## hafnium zirconium tantalum nitride Hf₃Zr₄TaN₈ (R3̄m)
r2SCAN meta-GGA results
Im ε_inter at ħω = 0.5 eV: 93
Im ε_inter at ħω = 0.75 eV: 25
Im ε_inter at ħω = 1 eV: 10
Im ε_inter at ħω = 1.25 eV: 5.2
Im ε_inter at ħω = 1.5 eV: 3.1
Im ε_inter at ħω = 2 eV: 1.9

## C₂H₈N₁₀O₄ (P2₁/c)
r2SCAN+rVV10 results
occupation n_2p per N atom: 3.0
VBM-referenced center of mass of the occupied N 2p partial DOS: -5.13 eV

## zirconium iridium selenide Zr₆IrSe₂ (P6̄2m)
r2SCAN meta-GGA results
rigidity modulus: 65.3 GPa
elastic modulus: 168 GPa
Poisson's ratio σ: 0.29
ρ: 8.26 g/cm^3
bulk modulus −V(∂P/∂V): 131 GPa
elastic anisotropy (universal index): 0.08

## intermetallic Ta₂Ni₉Ag (P4/mmm)
r2SCAN meta-GGA results
mean Bader basin volume V_Bader of Ta: 12.3 Å3
mean Bader basin volume V_Bader of Ni: 11.7 Å3
mean Bader basin volume V_Bader of Ag: 14.7 Å3